Crystal & Symmetry & Method & Result \\
\hline
Zn$_{3}$Se$_{2}$Br$_{2}$ & No. 115 & r2SCAN+rVV10 & hole mass in the heaviest direction 3.31 mₑ; holes' distance to the next band at their edge 0.00 eV; electrons' least distance to the next band, among the states near their edge 1.36 eV; holes' least distance to the next band, among the states near their edge 0.00 eV; mean electron mass within the layers 0.20 mₑ \\
Ag$_{2}$ZnSiO$_{4}$ & No. 7 & r²SCAN & hole mass in the heaviest direction 12.6 mₑ; holes' distance to the next band at their edge 0.04 eV; electrons' least distance to the next band, among the states near their edge 3.27 eV; holes' least distance to the next band, among the states near their edge 0.00 eV \\